First-principles data

| Compound | System | Functional | Remark | Mean abs(C_Q) of ¹⁷O over 33 sites [MHz] | Smallest absolute ¹⁷O NQCC (C_Q) of 33 oxygen sites [MHz] | Largest absolute ¹⁷O NQCC (C_Q) of 33 oxygen sites [MHz] | Standard deviation (1σ) of the magnitude of the ¹⁷O quadrupolar coupling constant C_Q over 33 sites [MHz] | Absolute value of C_Q(¹⁷O), averaged over the 12 sites with 1 Ga + 1 Zn coordination [MHz] | Absolute value of C_Q(¹⁷O), averaged over the 8 sites with 1 Ga + 2 Zn coordination [MHz] |
|---|---|---|---|---|---|---|---|---|---|
| non-crystalline Ga-Zn oxide of metal composition Ga:Zn = 1:1 | hydroxyl's O at interstitial H (charge -1; with two electrons trapped on metals) | HSE06 on r²SCAN geometries | such values missed their lab check; a learned potential made the glass; some sites may ionize in a larger cell; most sites include a lasting rearrangement of the glass | 5.62 | 2.80 | 7.28 | 1.28 | 6.27 | 5.20 |